Calculated properties

r2SCAN gives Sn₄Ga₄Sr₃ (space group Immm, No. 71) a worst-axis ρ0λ of 154 ×10⁻¹⁶ Ω m².